CuAl (C2/m, No. 12), substitutional Ru impurity at the Cu site, the 2a Cu site, cell with β = 125° by RPBE (remark: not checked against measurements) -> E_f − E_f,min for Ru sites, Cu-rich limit bounded by zero native defect formation energy 0.41 eV, E_f − E_f,min for Ru sites, Al-rich limit bounded by zero native defect formation energy 0.41 eV, ΔEf relative to the most stable Ru site (midpoint chemical potentials) 0.41 eV